Simulation summary

BEEF-vdW run on Cs2Pb2I3Cl2Br in Amm2 (remark: doubtful: the cell and its end members may not have kept one structure) finished: energy of mixing from Cs2Pb2Cl5Br and Cs2Pb2I5Br in the Amm2 structure = 7.289 meV/atom
PBEsol run on Cs2Pb2I4ClBr in Amm2 (remark: doubtful: the cell and its end members may not have kept one structure) finished: energy of mixing from Cs2Pb2Cl5Br and Cs2Pb2I5Br in the Amm2 structure = 7.216 meV/atom
r2SCAN+SOC run on Cs2Pb2I2Cl3Br in Amm2 (remark: doubtful: the cell and its end members may not have kept one structure) finished: energy of mixing from Cs2Pb2Cl5Br and Cs2Pb2I5Br in the Amm2 structure = 6.852 meV/atom